## brookite TiO<sub>2</sub>
RPBE results
mean electron effective mass: 1.59 m_e
measured: TiO2 (anatase, I41/amd): electron mass = 1 m_e (smallest effective mass, slightly oxygen-deficient)

## GaCrO<sub>3</sub> (R3c, rhombohedral)
DFT-HSE06 results
calculated band gap: 4.24 eV

## Ga2Al3As4Sb (R3m), +1.2% biaxial strain in the (10-10) plane
GFN1-xTB (tight binding) results
energy relative to the unstrained cell: 2.096 meV/atom
mean in-plane stress, positive in tension: 1.183 GPa

## PdPtSn<sub>8</sub> (C222, orthorhombic), ε_[100] = +3%, uniaxial
DFT-r2SCAN results
longest distance from Pd to its first shell of neighbours: 2.825 Å
mean transverse strain: -0.882 %

## PdCrO<sub>2</sub> (C2/m, monoclinic), +2% equibiaxial strain in (001)
DFT-PBEsol results
net magnetic moment: 0.00 μB/atom

## InGa<sub>2</sub>AlSb<sub>4</sub> (Pmm2, orthorhombic)
DFT-PBEsol results
bulk modulus: 50 GPa

## LiHZnP<sub>2</sub>O<sub>7</sub> (P-1, triclinic)
PBE+D3 results
calculated smallest direct gap: 4.559 eV

## Ag<sub>3</sub>In<sub>3</sub>Bi<sub>2</sub> (Pm, monoclinic), +1% equibiaxial strain in (001)
DFT-r2SCAN results
longest distance from Ag to its first shell of neighbours: 3.408 Å
strain normal to the (001) plane: -1.573 %

## YHf<sub>2</sub>Zr (Pmm2, orthorhombic)
DFT-r2SCAN results
lowest optical phonon at the zone centre (negative if imaginary): 74.02 cm⁻¹

## PdNi<sub>3</sub>Si<sub>8</sub> (Cmmm, orthorhombic)
MACE-MPA-0 (machine-learned potential) results
lowest optical phonon at the zone centre (negative if imaginary): 32.16 cm⁻¹

## ScIrSi<sub>3</sub> (I4mm, tetragonal)
DFT-PBE results
volume: 16.4 Å³/atom

## PbZnTe<sub>2</sub>, two-dimensional structure, strained +0.5% along both in-plane axes
DFT-PBE results
lowest optical phonon at the zone centre (negative if imaginary): 17.84 cm⁻¹

## CdGePAs (R3m, rhombohedral), ε_[0001] = -2%, uniaxial
DFT-PBEsol results
density of states within about 0.2 eV of the Fermi level: 0.337 states/eV per atom
energy relative to the unstrained cell: 2.653 meV/atom
uniaxial stress, positive in tension: -1.746 GPa

## D022 NbAl<sub>3</sub>, [001] axis strained by +3.6%, remaining dimensions unchanged
SevenNet-0 (machine-learned potential) results
lowest optical phonon at the zone centre (negative if imaginary): 111.5 cm⁻¹

## cubic double perovskite Sr<sub>2</sub>ZnMoO<sub>6</sub>
TPSS results
calculated smallest direct gap: 2.368 eV

## CuAu-ordered Ga<sub>2</sub>PAs
DFT-r2SCAN results
remark: without LO-TO splitting
highest zone-center phonon frequency: 357 cm-1